Calculated properties

[r²SCAN] Cu impurity at the fcc Al Σ9 (221)[1-10] symmetric tilt GB, solute coverage of 1.04 nm⁻² (remark: this method missed its lab check): segregation energy from its most stable site in bulk Al (negative if bound) (most stable site) = -0.36 eV